At the DFT (PBEsol) level, a (010) slab of monoclinic Y2RhSn in P2_1/m, monoclinic (3.9 Å slab) shows a vacuum work function of 3.65 eV.
According to HSE06 hybrid DFT, a (001) slab of orthorhombic HfMoGe in Pnma, orthorhombic (8.3 Å slab) has a vacuum work function of 4.40 eV.
At the DFT-LDA level, a slab model of the (100) surface of Sc4GeS3 (ca. 8 Å thick) shows a vacuum work function of 3.47 eV.
According to r2SCAN meta-GGA, a (11-20) slab of trigonal RuRh3Co2 in P3m1, trigonal (7.9 Å slab) has a vacuum work function of 4.43 eV.
According to r2SCAN meta-GGA, the (100) surface of Ta3Ni4 in I4/mmm (6.3 Å film) has a vacuum work function of 4.14 eV.
At the r2SCAN meta-GGA level, a (110) film of HfTa2Mn3 (about 9 Å thick, with Co for the outermost Mn) shows a vacuum work function of 4.41 eV.
According to r2SCAN meta-GGA, a (100) slab of orthorhombic Au3Al2 in Pnma, orthorhombic (11.9 Å slab) has a vacuum work function of 4.41 eV.
At the BLYP level, a slab model of the (010) surface of Ti3V2C5 (ca. 8 Å thick) shows a vacuum work function of 3.69 eV.
At the DFT-LDA level, a nanosheet of trigonal NbCoTe2 in P3m1, trigonal (2-layer-thick film) (remark: doubtful) shows a vacuum work function of 4.98 eV.
According to HSE06 hybrid DFT, the (010) surface of La2GaAl5 in Amm2 (16.5 Å film) has a vacuum work function of 3.49 eV.
At the vdW-DF3-opt1 level, a slab model of the (110) surface of MgAuIn (ca. 9 Å thick, outermost gold exchanged for silver) shows a vacuum work function of 4.23 eV.
According to SG4, a (100) slab of orthorhombic Ba2TaAs3 in Cmcm, orthorhombic (6.4 Å slab) has a vacuum work function of 2.06 eV.
According to DFT (PBEsol), a (100) slab of tetragonal Ag2Al in P4/nmm, tetragonal (7.1 Å slab) has a vacuum work function of 4.04 eV.
According to r2SCAN meta-GGA, a (110) slab of cubic BaCd in Pm-3m, cubic (8.8 Å slab) has a vacuum work function of 2.50 eV.
According to r²SCAN+rVV10, a (11-20) slab of rhombohedral Fe2CoNi in R3m, rhombohedral (3.7 Å slab) has a vacuum work function of 4.01 eV.
According to r2SCAN meta-GGA, a (001) slab of orthorhombic TaMoB in Cmcm, orthorhombic (4.7 Å slab) has a vacuum work function of 4.03 eV.